First-principles data

* BN (space group F-43m), O on N's site, charge 0, spin 1/2, about Td symmetry, nucleus: N with 4 B at 1.56 to 1.57 Å, 4.6 Å from the atom with the most spin, mean of 8 alike: PBEsol on HSE06 geometries (remark: this charge is never the stable one; may not be the lowest state of this charge; not fully relaxed; the cell is far too small for this state) isotropic ¹⁴N hfcc 9.09 MHz, nitrogen-14 anisotropic hyperfine parameter (A∥ − a)/2 0.00 MHz, e²Qq/h (¹⁴N) 0.02 MHz, spin-up minus spin-down electron count in the atom's Voronoi cell 0.003 electrons